First-principles data

amorphous HfO2 with 6.7 OH per nm², reaction O-H* + Mo(NMe2)4 → O-Mo(NMe2)3* + HNMe2 (Mo(NMe2)4 = tetrakis(dimethylamido)molybdenum), 1.19 nm² cell, gas at 10 Pa
functional: transition-state theory on HSE06-D3(BJ)//r²SCAN+rVV10
remark: not checked against measurements; one patch of a glass that a learned potential made; the path was followed in a higher electronic state
Ea for desorption of the gaseous product (Arrhenius, 250 °C): 0.58 eV
lg(k_des/s⁻¹) for gaseous product desorption, T = 250 °C: 12.6